Simulation summary

Formula	Symmetry	Functional	Result
CaMgAgGa	F-43m	r2SCAN	ΔH$_{f}$ -0.29 eV/atom
ScCu9Ga2	R-3m	r2SCAN	plasma frequency ω$_{p}$ 5.05 eV; Fermi-surface rms average of v$_{F}$ 5.31 ×10⁵ m/s; ρ$_{0}$ × λ 11.3 ×10⁻¹⁶ Ω m²; minimum unscreened plasma frequency 4.80 eV; highest plasma frequency ω$_{p}$ in any direction 5.51 eV; ρ$_{0λ}$ along the best axis 9.44 ×10⁻¹⁶ Ω m²
NbPd$_{2}$Pt$_{3}$	P2$_{1}$/m	r2SCAN	incompressibility 242 GPa
Mn$_{3}$S$_{4}$	Fd-3m	HSE06	computed band gap E$_{g}$ 0.00 eV
UHIBr	R3m	r2SCAN+rVV10 shifted to the HSE06 gap	n$_{o}$(589 nm) 2.60; refractive index n$_{c}$ at 589 nm 2.26
triclinic H3BO3	P-1	HSE06	computed E$_{g}$^dir 8.24 eV; computed band gap with SOC 8.18 eV
Cs2MnGaH6	P-3m1	r2SCAN	electron band mass 1.50 m_e
Sr2Pt6BSb	R-3m	r2SCAN	unscreened Drude plasma energy 3.51 eV; lowest bare plasma energy over all polarisations 3.30 eV; lowest bulk plasmon energy 12.46 eV; −ε′/ε″ (633 nm) 0.38; solar energy absorption of an opaque layer 39 %; visible transmittance T$_{vis}$ at a film thickness of 10 nm 28 %
ordered HfAs$_{0.5}$P$_{0.5}$	R3m	r2SCAN	optical reflectivity R at 450 nm 44 %; optical reflectivity R at 550 nm 50 %; optical reflectivity R at 633 nm 49 %; optical reflectivity R at 650 nm 49 %
RaTeO$_{3}$	P2$_{1}$/m	HSE06	computed E$_{g}$^dir 4.14 eV; computed band gap with SOC 4.06 eV; computed E$_{g}$^dir (with SOC) 4.12 eV
CaMnZr$_{2}$N$_{4}$	Cmcm	r2SCAN	⟨V$_{Bader}$⟩(Ca) 12.5 Å³; ⟨V$_{Bader}$⟩(Mn) 9.7 Å³; ⟨V$_{Bader}$⟩(Zr) 11.0 Å³; ⟨V$_{Bader}$⟩(N) 14.6 Å³
Na$_{3}$Mn$_{2}$TaSe$_{6}$	C2/m	r2SCAN	Mn-site μ$_{spin}$ magnitude (incl. SOC) 4.38 Bohr magnetons